DFT results

With CCSD(T)//ωB97X-D3(BJ), we obtain for the gas-phase ion-pair formation e⁻ + GeF2(NH2)2 → GeF(NH2)2⁺ + F⁻ + e⁻ (remark: not checked against measurements) a thermochemical onset at 0 K of 9.40 eV.
With DFT-HSE06, we obtain for F incorporated on the O sublattice adjacent to H in an interstitial position (F_O–Hᵢ) in quartz (silicon(IV) oxide) (P3₂21) (charge +1, spin 1/2, about C1 symmetry, nucleus: O with 2 Si at 1.59 to 1.64 Å, 2.34 Å from the atom with the most spin) (remark: this charge is never the stable one) a ¹⁷O A-tensor eigenvalue of smallest magnitude of -0.83 MHz, a ¹⁷O A-tensor eigenvalue of intermediate magnitude of -1.02 MHz, a ¹⁷O A-tensor eigenvalue of largest magnitude of -31.4 MHz and a core correction A_1c to the ¹⁷O Fermi-contact hyperfine coupling of 8.04 MHz.
Calculations on the gas-phase dissociative ionization e⁻ + ZnEt2(py) → ZnEt2 + pyridine⁺ + 2 e⁻ (py: pyridine) with PBE0-D3(BJ)//ωB97X-D3(BJ) (remark: not checked against measurements) yield a thermochemical onset at 0 K of 9.35 eV.
With r2SCAN with semicore states, we obtain for the 96 O atoms in amorphous InGaZnO₄ with a low mass density of 4.75 g cm⁻³ (defect-free, quenched sample 7) (remark: such values missed their lab check; a learned potential made the glass) an overall mean magnitude of the ¹⁷O NMR quadrupolar coupling C_Q of 4.19 MHz, a mean abs(C_Q) of ¹⁷O (66 sites, O–metal CN = 3) of 4.78 MHz and a mean abs(C_Q) of ¹⁷O (30 sites, O–metal CN = 4) of 2.90 MHz.